Calculated properties

non-polar orthorhombic (Pbcn) Hf0.5Zr0.5O2 with Se on 3.12% of the anion sites, stress-free, Hf16Zr16O62Se2 SQS supercell, one configuration by GGA-PBEsol (remark: not checked against measurements) => shortest lattice parameter of the pseudocubic cell 5.000 angstrom, pseudocubic lattice parameter bpc, with apc ≤ bpc ≤ cpc 5.225 angstrom, longest pseudocubic lattice parameter 5.711 angstrom
polar orthorhombic (Pca21) HfO2 with Mg on 6.25% of the cation sites and compensating vacancies on 3.12% of the O sites, clamped to the polar phase's (111) plane at -2% biaxial strain, in its own lowest orientation, one quasi-random Hf30Mg2O62 cell by GGA-PBEsol (remark: not checked against measurements) => shortest lattice parameter of the pseudocubic cell 4.995 angstrom, pseudocubic lattice parameter bpc, with apc ≤ bpc ≤ cpc 5.019 angstrom, longest pseudocubic lattice parameter 5.172 angstrom
antipolar orthorhombic (Pbca) HfO2 with Sc on 6.25% of the cation sites and compensating vacancies on 1.56% of the O sites, clamped to the polar phase's (001) plane at +1% biaxial strain, in its own lowest orientation, one quasi-random Hf30Sc2O63 cell by GGA-PBEsol (remark: not checked against measurements) => shortest lattice parameter of the pseudocubic cell 4.962 angstrom, pseudocubic lattice parameter bpc, with apc ≤ bpc ≤ cpc 5.068 angstrom, longest pseudocubic lattice parameter 5.273 angstrom
antipolar orthorhombic (Pbca) Hf0.5Zr0.5O2 with Sr on 6.25% of the cation sites and Ta on 12.5% of the cation sites, stress-free, one quasi-random Hf13Zr13Ta4Sr2O64 cell by GGA-PBEsol (remark: not checked against measurements) => shortest lattice parameter of the pseudocubic cell 5.022 angstrom, pseudocubic lattice parameter bpc, with apc ≤ bpc ≤ cpc 5.076 angstrom, longest pseudocubic lattice parameter 5.247 angstrom